Calculated properties

With r2SCAN+rVV10, we obtain for Pca2₁ Hf0.5Zr0.5O2 with 18.8% Ho on cation sites, compensated by vacancies on 4.69% of O sites (stress-free, one quasi-random Hf13Zr13Ho6O61 cell, single domain, axis 1 the long one and 3 along the polarization as counted from fluorite) (remark: the polar phase is strongly distorted; a more distorted form of the stress-free polar phase is lower) a C33 (clamped-ion) of 425 GPa.